[r2SCAN meta-GGA] titanium dioxide (I4_1/amd), anatase-type lattice, tensile strain along [100] under uniaxial stress, other stresses relaxed: [010] lateral strain at a longitudinal tensile strain of 1% = -0.2 %, [010] lateral strain at a longitudinal tensile strain of 2.5% = -0.5 %
[r2SCAN meta-GGA] scandium trialuminide (Pm-3m), L12 phase, under P = −2 GPa, tensile loading along [100], remaining stress components relaxed, stress and strain referred to the hydrostatic state (remark: past the first instability in r2SCAN): [010] lateral strain at a longitudinal tensile strain of 27.5% = -2.9 %, [010] lateral strain at a longitudinal tensile strain of 30% = -3.0 %, [010] lateral strain at a longitudinal tensile strain of 32.5% = -3.2 %, [010] lateral strain at a longitudinal tensile strain of 35% = -3.5 %
[r2SCAN meta-GGA] zinc oxide (P6_3mc), B4 phase, fixed isotropic pressure 4 GPa, tensile axis [0001], all other stresses relaxed, hydrostatic state as the reference for stress and strain: [2-1-10] lateral strain at a longitudinal tensile strain of 15% = -4.4 %, [2-1-10] lateral strain at a longitudinal tensile strain of 17.5% = -4.8 %, [2-1-10] lateral strain at a longitudinal tensile strain of 18.8% = -4.7 %, [2-1-10] lateral strain at a longitudinal tensile strain of 20% = -4.6 %, [2-1-10] lateral strain at a longitudinal tensile strain of 21.2% = -4.2 %, [2-1-10] lateral strain at a longitudinal tensile strain of 22.5% = 0.5 %
[r2SCAN meta-GGA] molybdenum (Im-3m), ordered alloy with Rh on 1 of 16 Mo sites, charge-neutral Mo15Rh cell with Pm-3m symmetry, uniaxial tensile loading along [100], all other stress components relaxed to zero: [010] lateral strain at a longitudinal tensile strain of 12.5% = -3.7 %, [010] lateral strain at a longitudinal tensile strain of 13.8% = -4.2 %, [010] lateral strain at a longitudinal tensile strain of 15% = -4.7 %
[r2SCAN meta-GGA] Ge (Fd-3m), ordered alloy with Sb on 1 of 16 Ge sites, neutral Ge15Sb cell of symmetry R3m, in tension along [111], other stresses relaxed: [1-10] lateral strain at a longitudinal tensile strain of 1% = -0.3 %, [1-10] lateral strain at a longitudinal tensile strain of 2.5% = -0.6 %, [1-10] lateral strain at a longitudinal tensile strain of 5% = -1.0 %, [1-10] lateral strain at a longitudinal tensile strain of 7.5% = -1.3 %, [1-10] lateral strain at a longitudinal tensile strain of 10% = -1.6 %, [1-10] lateral strain at a longitudinal tensile strain of 12.5% = -1.8 %
[r2SCAN meta-GGA] niobium nitride (Fm-3m), [100] tensile test at a constant confining pressure of 8 GPa, other stresses relaxed, stress and strain measured from the hydrostatically compressed state (remark: in r2SCAN the structure is unstable, or nearly so, even before it's strained): [010] lateral strain at a longitudinal tensile strain of 15% = -2.4 %, [010] lateral strain at a longitudinal tensile strain of 17.5% = -2.8 %
[r2SCAN meta-GGA] germanium telluride (R3m), polar rhombohedral structure, in compression along [2-1-10], other stresses relaxed: lateral strain in the [01-10] direction at 0.8% axial compression = 0.2 %, lateral strain in the [01-10] direction at 2% axial compression = 0.7 %, lateral strain in the [01-10] direction at 4% axial compression = 1.6 %, lateral strain in the [01-10] direction at 6% axial compression = 4.1 %, lateral strain in the [01-10] direction at 8% axial compression = 6.1 %, lateral strain in the [01-10] direction at 10% axial compression = 7.2 %
[r2SCAN meta-GGA] tungsten (Im-3m), ordered alloy with Rh on 1 of 16 W sites, charge-neutral W15Rh cell with Pm-3m symmetry, uniaxial tensile loading along [100], all other stress components relaxed to zero: [010] lateral strain at a longitudinal tensile strain of 1% = -0.3 %, [010] lateral strain at a longitudinal tensile strain of 2.5% = -0.7 %, [010] lateral strain at a longitudinal tensile strain of 5% = -1.5 %, [010] lateral strain at a longitudinal tensile strain of 7.5% = -2.2 %, [010] lateral strain at a longitudinal tensile strain of 10% = -3.0 %, [010] lateral strain at a longitudinal tensile strain of 12.5% = -3.9 %
[r2SCAN meta-GGA] copper (Fm-3m), ordered alloy with Sb on 1 of 16 Cu sites, charge-neutral Cu15Sb supercell (Im-3m) under uniaxial tensile stress along [110]: [001] lateral strain at a longitudinal tensile strain of 8.8% = -9.0 %, [001] lateral strain at a longitudinal tensile strain of 10% = -10.9 %
[r2SCAN meta-GGA] nickel disilicide (Fm-3m), CaF2-type, under uniaxial tensile stress along [100]: lateral strain normal to both the tensile axis and [010] at 30% elongation = -7.8 %, lateral strain normal to both the tensile axis and [010] at 32.5% elongation = -8.3 %, lateral strain normal to both the tensile axis and [010] at 35% elongation = -8.7 %, lateral strain normal to both the tensile axis and [010] at 37.5% elongation = -9.0 %
[r2SCAN meta-GGA] silicon carbide (P6_3mc), hexagonal wurtzite, tensile loading parallel to [0001], cell otherwise free to deform: [2-1-10] lateral strain at a longitudinal tensile strain of 15% = -0.3 %, [2-1-10] lateral strain at a longitudinal tensile strain of 16.2% = -0.3 %, [2-1-10] lateral strain at a longitudinal tensile strain of 17.5% = -0.3 %
[r2SCAN meta-GGA] niobium disilicide (P6_222), C40 crystal, stretched in the [10-10] direction, cell otherwise free to relax: [-12-10] lateral strain at a longitudinal tensile strain of 15% = -2.1 %, [-12-10] lateral strain at a longitudinal tensile strain of 17.5% = -2.2 %, [-12-10] lateral strain at a longitudinal tensile strain of 20% = -1.4 %
[r2SCAN meta-GGA] silicon nitride (P31c), α-Si3N4-type, uniaxial tension along [0001], other stresses relaxed: [1-100] lateral strain at a longitudinal tensile strain of 30% = -6.3 %
[r2SCAN meta-GGA] ruthenium (Fm-3m), stretched along [111] with all other stress components relaxed to a constant 2 GPa hydrostatic tension, stress and strain in excess of their hydrostatic values (remark: past the first instability in r2SCAN): lateral strain normal to both the tensile axis and [1-10] at 20% elongation = -2.6 %, lateral strain normal to both the tensile axis and [1-10] at 22.5% elongation = -2.9 %
[r2SCAN meta-GGA] nickel monoaluminide (Pm-3m), tensile loading in the [221] direction, uniaxial stress state (remark: past the first instability in r2SCAN): [1-10] lateral strain at a longitudinal tensile strain of 10% = 0.2 %, [1-10] lateral strain at a longitudinal tensile strain of 12.5% = 0.2 %, [1-10] lateral strain at a longitudinal tensile strain of 15% = 0.1 %, [1-10] lateral strain at a longitudinal tensile strain of 17.5% = 0.0 %, [1-10] lateral strain at a longitudinal tensile strain of 20% = -0.1 %, [1-10] lateral strain at a longitudinal tensile strain of 22.5% = -0.2 %
[r2SCAN meta-GGA] silica (P4_12_12), tetragonal α-cristobalite, [100] tension, other five stress components relaxed: [010] lateral strain at a longitudinal tensile strain of 1% = 0.0 %, [010] lateral strain at a longitudinal tensile strain of 2.5% = -0.1 %, [010] lateral strain at a longitudinal tensile strain of 5% = -0.1 %, [010] lateral strain at a longitudinal tensile strain of 6.2% = -0.1 %, [010] lateral strain at a longitudinal tensile strain of 6.9% = -0.1 %, [010] lateral strain at a longitudinal tensile strain of 7.5% = -0.1 %
[r2SCAN meta-GGA] tantalum (Im-3m), tensile loading in the [111] direction, uniaxial stress state (remark: the structure may change to another form before the highest stress; past the first instability in r2SCAN): [1-10] lateral strain at a longitudinal tensile strain of 20% = -5.7 %
[r2SCAN meta-GGA] TaAl3 (I4/mmm), D022 structure, in tension along [111], other stresses relaxed: [1-10] lateral strain at a longitudinal tensile strain of 1% = -0.1 %, [1-10] lateral strain at a longitudinal tensile strain of 2.5% = -0.3 %, [1-10] lateral strain at a longitudinal tensile strain of 5% = -0.5 %, [1-10] lateral strain at a longitudinal tensile strain of 7.5% = -0.7 %, [1-10] lateral strain at a longitudinal tensile strain of 10% = -0.8 %, [1-10] lateral strain at a longitudinal tensile strain of 12.5% = -1.1 %
[r2SCAN meta-GGA] boron phosphide (F-43m), tensile loading in the [111] direction, uniaxial stress state: lateral strain normal to both the tensile axis and [1-10] at 15% elongation = -0.6 %, lateral strain normal to both the tensile axis and [1-10] at 17.5% elongation = -0.6 %
[r2SCAN meta-GGA] titanium nitride (Fm-3m), ordered alloy with O on 1 of 8 N sites, neutral Ti8N7O cell of symmetry Fm-3m, in tension along [100], other stresses relaxed: lateral strain normal to both the tensile axis and [010] at 1% elongation = -0.2 %, lateral strain normal to both the tensile axis and [010] at 2.5% elongation = -0.4 %, lateral strain normal to both the tensile axis and [010] at 5% elongation = -0.9 %, lateral strain normal to both the tensile axis and [010] at 7.5% elongation = -1.3 %, lateral strain normal to both the tensile axis and [010] at 10% elongation = -1.6 %, lateral strain normal to both the tensile axis and [010] at 11.2% elongation = -1.8 %
[r2SCAN meta-GGA] rhenium (P6_3/mmc), tensile loading in the [0001] direction, uniaxial stress state (remark: in r2SCAN the structure is unstable, or nearly so, even before it's strained): lateral strain normal to both the tensile axis and [2-1-10] at 15% elongation = -2.6 %, lateral strain normal to both the tensile axis and [2-1-10] at 17.5% elongation = -2.9 %, lateral strain normal to both the tensile axis and [2-1-10] at 20% elongation = -3.2 %, lateral strain normal to both the tensile axis and [2-1-10] at 22.5% elongation = -3.5 %, lateral strain normal to both the tensile axis and [2-1-10] at 25% elongation = -3.8 %
[r2SCAN meta-GGA] tungsten carbide (P-6m2), WC-type crystal, [2-1-10] compressive loading, cell otherwise free to relax: lateral strain ε_lat normal to the plane containing the load axis and [0001] at 12% longitudinal compressive strain = 3.2 %, lateral strain ε_lat normal to the plane containing the load axis and [0001] at 14% longitudinal compressive strain = 3.6 %, lateral strain ε_lat normal to the plane containing the load axis and [0001] at 16% longitudinal compressive strain = 4.2 %, lateral strain ε_lat normal to the plane containing the load axis and [0001] at 18% longitudinal compressive strain = 4.8 %, lateral strain ε_lat normal to the plane containing the load axis and [0001] at 20% longitudinal compressive strain = 5.7 %
[r2SCAN meta-GGA] tungsten disilicide (I4/mmm), C11b crystal, stretched in the [111] direction, cell otherwise free to relax (remark: past the first instability in r2SCAN): [1-10] lateral strain at a longitudinal tensile strain of 12.5% = -2.1 %, [1-10] lateral strain at a longitudinal tensile strain of 15% = -2.6 %, [1-10] lateral strain at a longitudinal tensile strain of 17.5% = -2.9 %, [1-10] lateral strain at a longitudinal tensile strain of 18.1% = -3.0 %, [1-10] lateral strain at a longitudinal tensile strain of 18.8% = -3.0 %, [1-10] lateral strain at a longitudinal tensile strain of 19.4% = -3.1 %
[r2SCAN meta-GGA] IrAl3 (P6_3/mmc), Na3As-type phase, stretched in the [2-1-10] direction under uniaxial stress conditions: lateral strain normal to both the tensile axis and [0001] at 1% elongation = -0.7 %, lateral strain normal to both the tensile axis and [0001] at 2.5% elongation = -1.5 %
[r2SCAN meta-GGA] Ni2Al3 (P-3m1), D513 structure, in tension along [10-10], other stresses relaxed: lateral strain normal to both the tensile axis and [-12-10] at 15% elongation = -1.1 %, lateral strain normal to both the tensile axis and [-12-10] at 17.5% elongation = -1.1 %, lateral strain normal to both the tensile axis and [-12-10] at 20% elongation = -1.1 %, lateral strain normal to both the tensile axis and [-12-10] at 22.5% elongation = -0.9 %
[r²SCAN+rVV10] SnS2 (P-3m1), 1T polytype, in tension along [2-1-10], other stresses relaxed (remark: past the first instability in r2SCAN+rVV10): [01-10] lateral strain at a longitudinal tensile strain of 17.5% = -4.1 %, [01-10] lateral strain at a longitudinal tensile strain of 20% = -4.7 %, [01-10] lateral strain at a longitudinal tensile strain of 22.5% = -5.1 %, [01-10] lateral strain at a longitudinal tensile strain of 25% = -5.5 %, [01-10] lateral strain at a longitudinal tensile strain of 27.5% = -5.9 %, [01-10] lateral strain at a longitudinal tensile strain of 30% = -6.2 %
[r2SCAN meta-GGA] palladium silicide (P-62m), Fe2P-type phase, stretched in the [0001] direction under uniaxial stress conditions (remark: past the first instability in r2SCAN): [2-1-10] lateral strain at a longitudinal tensile strain of 12.5% = -4.0 %, [2-1-10] lateral strain at a longitudinal tensile strain of 15% = -4.6 %, [2-1-10] lateral strain at a longitudinal tensile strain of 17.5% = -5.1 %, [2-1-10] lateral strain at a longitudinal tensile strain of 20% = -5.6 %, [2-1-10] lateral strain at a longitudinal tensile strain of 22.5% = -6.0 %, [2-1-10] lateral strain at a longitudinal tensile strain of 25% = -6.4 %
[r2SCAN meta-GGA] trinickel silicide (Pm-3m), ordered fcc (L1_2), tensile axis ∥ [100], σij = 0 except for the axial component (remark: run without spin, though a magnetic state lies lower at the highest stress; past the first instability in r2SCAN): [010] lateral strain at a longitudinal tensile strain of 20% = -4.0 %, [010] lateral strain at a longitudinal tensile strain of 22.5% = -4.3 %, [010] lateral strain at a longitudinal tensile strain of 25% = -4.6 %, [010] lateral strain at a longitudinal tensile strain of 27.5% = -4.9 %, [010] lateral strain at a longitudinal tensile strain of 30% = -5.1 %, [010] lateral strain at a longitudinal tensile strain of 32.5% = -5.4 %